First-principles data

Within DFT (LDA), a neutral cadmium vacancy (V_Cd) (next to 2 Se and 2 Te) in orthorhombic Cd₆SSe₂Te₃ [#21] (24-atom supercell, elemental reference states) (remark: doubtful: it includes the strain energy of another functional's geometry) is found to have an E_f of 2.87 eV.